DFT results

DFT-r2SCAN predicts that the point defect Sr_Si in Si (elemental silicon) (spin-1/2 defect with net charge +1, Sr in an off-center position) (remark: rough, as its spin state depends on the k-points; rough, as an atom is too loosely held to be harmonic) has a stretching force constant between Sr and Si (the 2 nearest Si among the neighbors of Sr and of its starting site) of 4.2 eV/Å² and a stretching force constant between Sr and Si (the 3rd to 4th nearest Si among the neighbors of Sr and of its starting site) of 2.9 eV/Å².